{"compound": "LiCdInSe3", "space_group": "Cm, #8", "system": "P substituting for Se (PSe) (next to 1 Cd, 2 In and 1 Li), substitution level 1/18", "method": "SevenNet-l3i5 (machine-learned potential)", "substitutional energy [eV]": 1.49}
{"compound": "K2SnHfSe4", "space_group": "P2/m, #10", "system": "In substituting for Sn (InSn), substitution level 1/4", "method": "DFT-PBEsol", "substitutional energy [eV]": 0.13}